Computed values

Pb2Cd2SnSe5 [No. 1] by SG4 (remark: doubtful: it includes the strain energy of another functional's geometry) -> E − E(C2/m ordering) -1.584 meV atom⁻¹
Ta3Nb5N8 [P3m1] by r²SCAN -> E_f -1.4 eV atom⁻¹
CuGeF4 [No. 15], at a pressure of 3 GPa by PBEsol -> magnetization M 0.2 μB per atom
ZrSn5N8 [R-3m] by HSE06 -> calculated electronic band gap 1.8 eV
C7H6N4S [P-1] by DD-r2SCANH -> calculated smallest valence-to-conduction band gap at the same k-point 4.300 eV
Mg4Sc6HfZr [No. 139], -1% equibiaxial strain in (001) by PBEsol -> average DOS within approximately ±0.4 eV of the Fermi level 1.125 states/eV per atom, total energy per atom referenced to zero strain 1.026 meV atom⁻¹, mean biaxial stress (tension positive) -0.698 GPa
HgMg2S2Se [No. 156] by PBEsol -> Debye temperature (elastic) 218.5 K
Ta4Ni [I4/m] by r²SCAN -> compression modulus 204 GPa
La4GeAsTe2 [No. 10], +1% biaxial strain parallel to (010), zero out-of-plane strain by HSE06 -> calculated electronic band gap 0.0 eV
NaBaCoH6 [F-43m] by MACE-MPA-0 (machine-learned potential) -> E_f -0.4 eV atom⁻¹
CsSrH3 [No. 221] by SevenNet-0 (machine-learned potential) -> lowest Γ-point phonon frequency excluding acoustic modes (imaginary reported as negative) 29.66 cm-1
Sc2SnN [No. 194] by PET-MAD-S 1.6 (machine-learned potential) -> lowest Γ-point phonon frequency excluding acoustic modes (imaginary reported as negative) 54.97 cm-1
NiAs-type PdTe by r²SCAN -> average DOS within approximately ±0.2 eV of the Fermi level 0.473 states/eV per atom, mean Fermi velocity ⟨v_F⟩ 5.960 10⁵ m/s
Ga5As2Bi3 [No. 119] by PET-MAD-S 1.6 (machine-learned potential) -> G_H 30.43 GPa, Hill Young's modulus E_H 75.78 GPa, elastic constant C11 93.71 GPa, elastic constant C12 19.30 GPa, elastic constant C13 36.31 GPa, elastic constant C33 74.72 GPa
Sr2FeWO6 [No. 225], spins antiparallel between neighbouring (111) planes by PBEsol -> calculated density 7.379 g/cc, nearest-neighbor distance averaged over all atoms 2.088 Å
BeMg2Se2Te [No. 156] by HSE06 -> CBM effective mass 0.21 m_e
Ni2Mo3O8 [No. 186], uniaxial strain ∥ [0001]: +2% by PBEsol+DMFT (remark: doubtful: a label or description may not fit the structure that was computed) -> largest persistent d-electron local moment in the paramagnet 1.875 μB, maximum equal-time d-shell moment 1.924 μB
Mg2MnCl6 [No. 12], magnetic ordering: ferromagnetic by B3PW91 -> calculated electronic band gap 4.9 eV
K3MnCl5 [No. 140] by HISS -> magnetization M 0.6 μB per atom
CrTa4ZrB6 [No. 10] by OFR2 -> E_f -0.5 eV atom⁻¹
La2SiO5 [C2/c] by r²SCAN -> CBM effective mass 0.79 m_e
HfNbMoS6 [R3] by PBEsol (remark: not the ground state) -> average DOS within approximately ±0.2 eV of the Fermi level 0.575 states/eV per atom, spin polarisation in the vicinity of the Fermi level 3.12 %, largest local spin magnetic moment μ_spin 1.307 μB
Ta4Mn [No. 87] by WC -> average DOS within approximately ±0.2 eV of the Fermi level 0.857 states/eV per atom
Hg2GeTe4 [I-42m] by GW (G₀W₀@r2SCAN) -> absorption edge at α = 10 μm⁻¹ 1.919 eV, reflectivity at 589 nm 39.19 %, 589 nm refractive index 4.093, Im(ñ) at 589 nm 0.993, 193 nm refractive index 1.685, Im(ñ) at 193 nm 1.780